First-principles data

formula & space group & case & theory & remark & result & observed \\
\hline
Ga$_2$NAs & No. 8 & neutral gallium vacancy defect (next to 2 N), 32-atom cell & r²SCAN+D3(BJ) & - & near-Fermi-level density of states (DOS, window half-width ≈ 0.4 eV) 0.134 states/eV per atom & - \\
MgLa$_2$MoO$_6$ & No. 148 & substitutional hafnium impurity at the lanthanum site, 1 in 6 & r²SCAN & - & unit cell dimension a 5.628 angstrom; length of lattice vector c 13.71 angstrom; avg. dopant–NN distance (3 neighbors) 2.071 angstrom; ΔV/V (per-atom volumes) -0.104 % & - \\
Ge1 Li2 S4 Zn1 & C2 & - & PBEsol & - & unit cell dimension a 7.860 angstrom; unit cell dimension b 10.18 angstrom; length of lattice vector c 5.558 angstrom; mass density 2.958 g cm⁻³; mean distance to the closest neighbouring atom 2.285 angstrom; mean bond length at the Ge site for 4-fold coordination 2.226 angstrom & Ge1 Li2 S4 Zn1 (α, orthorhombic): density = 2.922 g/cm³ (calculated from X-ray cell) \\
CdSiN$_2$ (010) & No. 33 & 13.3 Å film & r²SCAN & - & electron affinity χ 3.92 eV & - \\
SnGe$_2$ (001) & No. 141 & 9.0 Å film, hydrogen-capped & r²SCAN+SOC & - & electron affinity χ 3.99 eV & - \\
YbRu$_2$Ge$_2$ & No. 139 & neutral ytterbium vacancy defect, 25-atom cell & PBEsol & - & near-Fermi-level density of states (DOS, window half-width ≈ 0.4 eV) 2.933 states/eV per atom & - \\
benitoite-type BaSi$_4$O$_9$ & - & substitutional niobium impurity at the silicon site (6-fold site), 1 in 8 & r²SCAN+D3(BJ)-ATM & - & substitution energy E$_{sub}$ 1.31 eV & - \\
WSTe (001) & No. 216 & 5.1 Å film & HSE06 & doubtful & computed lowest direct band-gap energy E$_{dir}$ 0.578 eV & - \\
K$_3$AuSn$_4$ & No. 59 & neutral gold vacancy defect, 32-atom cell & WC & doubtful & net spin magnetisation per cell 0.215 Bohr magnetons; largest on-site spin moment 0.078 Bohr magnetons & - \\
NiPd$_3$Cu$_2$Sn$_2$ & No. 47 & - & HSE06 & - & near-Fermi-level density of states (DOS, window half-width ≈ 0.4 eV) 0.369 states/eV per atom; mixing enthalpy with respect to Pmmm Pd$_2$CuSn and Pmmm Ni$_2$CuSn 10.54 meV/atom & - \\
YGaSe$_2$ & No. 166 & neutral selenium on the gallium site, 28-atom cell & PBEsol+SOC & doubtful: the moment doesn't fit the electron count, so bands are partly filled on this k-mesh & net spin magnetisation per cell 2.892 Bohr magnetons; largest on-site spin moment 1.107 Bohr magnetons; max. abs. orbital moment on a single atom 0.031 Bohr magnetons & - \\
Ti$_5$Pt$_5$Ge$_3$Si$_2$ & No. 160 & - & PBEsol & - & second-order elastic constant C$_{13}$ 112.5 GPa; second-order elastic constant C$_{33}$ 291.4 GPa; second-order elastic constant C$_{44}$ 60.22 GPa; ν$_{VRH}$ 0.326 & - \\
TiSnPtS$_6$ & No. 146 & 2D slab, 3 layers & r²SCAN+D3(BJ) & - & mean distance to the closest neighbouring atom 2.411 angstrom; distance between the outermost atomic planes 14.34 angstrom; average spacing between adjacent layers 5.778 angstrom & - \\
half-Heusler HfRhAs (110) & - & 10.6 Å film & LDA & - & vacuum work function 4.35 eV & - \\
Ta2Co3Si & P63/mmc & - & HSE06 & - & near-Fermi-level density of states (DOS, window half-width ≈ 0.4 eV) 0.602 states/eV per atom & - \\
alpha-diplatinum silicide & - & substitutional gallium impurity at the platinum site, 3.12% Ga & r²SCAN & - & unit cell dimension a 3.941 angstrom; length of lattice vector c 5.987 angstrom; avg. dopant–NN distance (10 neighbors) 2.712 angstrom; ΔV/V (per-atom volumes) 0.296 % & - \\
CaYNi$_2$As$_2$ & No. 164 & - & r²SCAN+SOC & - & near-Fermi-level density of states (DOS, window half-width ≈ 0.4 eV) 0.491 states/eV per atom & - \\
delta-phase Y$_4$Zr$_3$O$_{12}$ (10$\bar{1}$1) & - & 9.6 Å film & r²SCAN & - & ionization energy 5.56 eV & - \\
YSc$_2$InC & No. 123 & - & HSE06 & - & second-order elastic constant C$_{33}$ 219.9 GPa; second-order elastic constant C$_{44}$ 75.75 GPa; ν$_{VRH}$ 0.166; longitudinal sound speed in the polycrystalline material 6.475 km/s; transverse wave speed c$_T$ in a polycrystalline solid 4.098 km/s; Debye temperature from elastic constants 491.4 K & - \\
RuRh$_2$Pt & No. 119 & - & PBEsol & - & mean atomic volume 13.8 Å3/atom & - \\
Au7Sb3 & C2/m & - & r²SCAN & - & formation energy per atom 0.07 eV atom⁻¹ & - \\
In4PAs2Sb & I-4 & neutral As-on-Sb antisite, 32-atom cell, from the pure elements & HSE06 & doubtful: it includes the strain energy of another functional's geometry & energy of formation -0.34 eV & - \\
Tl$_3$In$_5$Te$_4$ & No. 156 & - & r²SCAN & - & mean atomic volume 33.5 Å3/atom & - \\
YCuP (11$\bar{2}$0) & No. 187 & 5.8 Å film & LDA & - & near-Fermi-level density of states (DOS, window half-width ≈ 0.2 eV) 0.573 states/eV per atom & - \\